[r2SCAN] rock-salt scandium monosulfide(100) slab in Fm-3m, No. 225, outermost layer ScS, subsurface ScS: out-of-plane displacement of outer scandium atoms (positive away from the slab centre) = -0.20 Å, out-of-plane displacement of outer sulfur atoms (positive away from the slab centre) = 0.16 Å
[r2SCAN] monoclinic Ag2Ba5(110) slab in C2/c, No. 15, outermost layer Ba, subsurface BaAg: out-of-plane displacement of outer barium atoms (positive away from the slab centre) = -0.40 Å
[r2SCAN] rhombohedral Cu3AgO2(02-21) slab in R-3m, No. 166, outermost layer O, subsurface AgCu3: out-of-plane displacement of outer oxygen atoms (positive away from the slab centre) = 0.03 Å
[r2SCAN] orthorhombic Nd3Li4Ge4(100) slab in Immm, No. 71, outermost layer Nd3Li4Ge4, subsurface Nd3Li4Ge4: out-of-plane displacement of outer lithium atoms (positive away from the slab centre) = 0.27 Å, out-of-plane displacement of outer neodymium atoms (positive away from the slab centre) = -0.17 Å
[r2SCAN+U+rVV10] AgCoF6 in P-1, (010) surface, ending in F over F and F: out-of-plane displacement of outer fluorine atoms (positive away from the slab centre) = -0.03 Å
[r2SCAN] orthorhombic RhMg4La(100) slab in Pmma, No. 51, outermost layer a half-occupied layer of Mg, subsurface Mg and LaMgRh: out-of-plane displacement of outer magnesium atoms (positive away from the slab centre) = -0.23 Å
[r2SCAN+rVV10] monoclinic ZnWO4 (zinc tungstate) in C2/c, No. 15, (010) facet, outermost layer 2 O, subsurface Zn: out-of-plane displacement of outer oxygen atoms (positive away from the slab centre) = 0.00 Å
[r2SCAN] orthorhombic Al2FeMn(001) slab in Pmmm, No. 47, outermost layer a half-occupied layer of Mn, subsurface Al: out-of-plane displacement of outer manganese atoms (positive away from the slab centre) = -0.12 Å
[r2SCAN] scheelite-type sodium perrhenate(112) slab, outermost layer O, subsurface O, O and O: out-of-plane displacement of outer oxygen atoms (positive away from the slab centre) = 0.05 Å
[r2SCAN] tetragonal AuPd3Fe2(101) slab in P4/mmm, No. 123, outermost layer FePd, subsurface PdAu: out-of-plane displacement of outer palladium atoms (positive away from the slab centre) = -0.15 Å, out-of-plane displacement of outer iron atoms (positive away from the slab centre) = -0.28 Å
[r2SCAN] Ba2Cu2Cd2S5 in C2/m, (001) surface, ending in half a plane of S over S and Ba: out-of-plane displacement of outer sulfur atoms (positive away from the slab centre) = 0.07 Å
[r2SCAN] MoSi2-type Ti2Pd in I4/mmm, (101) surface, ending in Ti over Pd: out-of-plane displacement of outer titanium atoms (positive away from the slab centre) = -0.17 Å